{"formula": "α-quartz SiO2", "sg": "P3221", "case": "Ge on Si's site next to interstitial O, charge +2, spin 1, about C1 symmetry, nucleus: O with 1 O at 1.22 Å and 1 Si at 1.93 Å, 1.22 Å from the atom with the most spin", "xc": "HSE06 hybrid DFT", "PAW-sphere p spin population of the atom [electrons]": 0.583}
{"formula": "HfZrO4", "sg": "Pc", "case": "Ge on Hf's site, polar orthorhombic phase, Hf and Zr in alternate (001) planes, charge -1, spin 1/2, about C1 symmetry, nucleus: O with 1 Hf at 2.09 Å, 2 Zr at 2.10 to 2.22 Å and 1 Ge at 2.39 Å, 2.39 Å from the atom with the most spin", "xc": "HSE06 hybrid DFT", "remark": "this charge is never the stable one", "PAW-sphere p spin population of the atom [electrons]": 0.029}
{"formula": "InGaZnO4", "sg": "P2/m", "case": "Mg on Zn's site next to a vacancy of Zn, Ga and Zn ordered in rows, charge -1, spin 1/2, about C1 symmetry, nucleus: O with 3 In at 2.09 to 2.10 Å, 3.08 Å from the atom with the most spin", "xc": "HSE06 hybrid DFT", "remark": "this charge is never the stable one", "PAW-sphere p spin population of the atom [electrons]": 0.029}
{"formula": "anatase (TiO₂)", "case": "complex of a hydrogen interstitial defect and nitrogen substituting for oxygen, charge +1, spin 1/2, about Cs symmetry, nucleus: N with 1 H at 1.03 Å and 3 Ti at 2.07 to 2.47 Å, part of the defect and with the most spin", "xc": "HSE06 hybrid DFT", "remark": "this charge is never the stable one", "PAW-sphere p spin population of the atom [electrons]": 0.534}
{"formula": "Si2N2O", "sg": "Cmc21", "case": "Fe on Si's site, charge -2, spin 2, about C1 symmetry, nucleus: O with 1 Si at 1.56 Å and 1 Fe at 1.88 Å, 1.88 Å from the atom with the most spin", "xc": "HSE06 hybrid DFT", "PAW-sphere p spin population of the atom [electrons]": 0.051}
{"formula": "cassiterite (SnO₂)", "case": "complex of an oxygen vacancy defect and nitrogen substituting for oxygen, charge +2, spin 1/2, about C2v symmetry, nucleus: N with 3 Sn at 2.07 to 2.25 Å, part of the defect and with the most spin", "xc": "HSE06 hybrid DFT", "PAW-sphere p spin population of the atom [electrons]": 0.604}
{"formula": "β-Ga₂O₃", "sg": "C2/m", "case": "oxygen–gallium divacancy, charge 0, spin 1/2, on the Ga site with 4 O at a mean 1.84 Å and the O site with 3 Ga at a mean 1.91 Å, about Cs symmetry, nucleus: O with 4 Ga at 1.89 to 2.14 Å, 2.71 Å from the atom with the most spin, mean of 2 alike", "xc": "HSE06 hybrid DFT", "PAW-sphere p spin population of the atom [electrons]": 0.019}
{"formula": "wurtzite AlN", "case": "silicon substituting for aluminum, charge 0, spin 1/2, about Cs symmetry, nucleus: N with 1 Si at 1.81 Å and 3 Al at 1.90 to 1.92 Å, 1.81 Å from the atom with the most spin", "xc": "HSE06 hybrid DFT", "remark": "this charge is never the stable one", "PAW-sphere p spin population of the atom [electrons]": 0.015}